DFT results

## HfSe6Sn2 (space group C2/m, no. 12)
r2SCAN+D3(BJ) results
mean distance from the Hf site to its 6 nearest neighbours: 2.687 Å

## GeNb2 (space group P4/nmm, no. 129)
PBEsol results
volume: 16.8 Å³/atom

## CsCl-type MgRh (space group Pm-3m, no. 221)
PET-OMAD-S (machine-learned potential) results
bulk modulus: 122 GPa

## GaInLuY (space group P4mm, no. 99)
PBEsol results
remark: doubtful
density of states within about 0.2 eV of the Fermi level: 0.591 states/eV per atom
mean Fermi velocity: 4.278 10⁵ m/s

## Ge2Mo2NbZr (space group P4mm, no. 99)
HSE06 results
remark: doubtful: the cell is unstable against strain in DFT
elastic constant C11: 225.0 GPa
elastic constant C12: 250.7 GPa
elastic constant C13: 110.1 GPa
elastic constant C33: 386.4 GPa
elastic constant C44: 88.25 GPa

## Be3Cd3S2Se4 (space group P3m1, no. 156)
r2SCAN+D3(BJ)-ATM results
volume: 21.4 Å³/atom

## Sc2NbVSi2 (space group P-4m2)
HSE03 results
density of states within about 0.4 eV of the Fermi level: 0.480 states/eV per atom
spin polarisation near the Fermi level: 16.74 %

## Y6Ge3SeS2 (space group C2/m)
PET-OMAD-S (machine-learned potential) results
volume: 23.1 Å³/atom

## As2BaLi2Sr (space group P-3m1, no. 164)
SevenNet-l3i5 (machine-learned potential) results
volume: 25.9 Å³/atom

## 1T-HfS2 (space group P-3m1), +0.75% biaxial strain in the (0001) plane
GW (G0W0@r2SCAN) results
calculated smallest direct gap: 3.120 eV

## AgBrCl (space group P2_1/m, no. 11)
rVV10 results
remark: without LO-TO splitting
highest zone-center phonon frequency: 225 cm-1

## bixbyite In2O3 (space group Ia-3), -1.2% biaxial strain in the (001) plane
r2SCAN results
lowest optical phonon at the zone centre (negative if imaginary): 97.12 cm⁻¹
mean electronic relative permittivity: 4.282
long-wavelength refractive index (mean over directions): 2.069
measured: unstrained In2O3 (Ia-3): electronic permittivity 3.95, refractive index 2.05 (298 K, at photon energy near the band gap)